* GaInPd2 (P6_3/mmc, no. 194): r2SCAN meta-GGA lattice constant a 4.181 Å, lattice constant c 9.060 Å
* LiNi2P2 (I4/mmm), Cd substituting for Li, 1 in 5: WC (remark: doubtful: it includes the strain energy of another functional's geometry) substitution energy 1.63 eV